According to PBEsol, the (100) surface of CsNa2CuS2 (I4/mmm) (7.4 Å film) has a mean distance to the nearest neighbour of 2.517 Å, a distance between the film's outermost nuclei of 5.309 Å and a shortest distance between two atoms of 2.090 Å.
According to r2SCAN, CaIrGaSn(010) (Cmc21) (10.5 Å film) has a mean distance to the nearest neighbour of 2.718 Å, a distance between the film's outermost nuclei of 8.774 Å and a shortest distance between two atoms of 2.559 Å.